Calculated properties

oxygen vacancy (V_O) close to the interface between amorphous Al₂O₃ and amorphous InGa₃Zn₂O₈, 5.0 Å from interface 1 in a-InGa₃Zn₂O₈, coordinated by 2 Ga and 2 Zn | r2SCAN (remark: one site in one model; one charge is only metastable; the glass itself may hold the carrier; includes a wider rearrangement of the stack; not converged with the cell's size; a lower structure may be missing; the same calculation in HSE06 missed its lab check) | transition level above valence band of amorphous InGa3Zn2O8 (+2/+1) 1.95 eV
interstitial H near the interface of amorphous HfO2 on amorphous InGa3Zn2O8, 0.9 Å into the amorphous InGa3Zn2O8 from interface 1, bonded to 1 O at charge +1, bonded to 1 O at charge -1 | HISS (remark: one site in one model; one charge is only metastable; includes a wider rearrangement of the stack; the H stays a proton, with its electrons on the stack's own atoms; the same calculation in HSE06 missed its lab check) | transition level above valence band of amorphous InGa3Zn2O8 (+1/0) 5.93 eV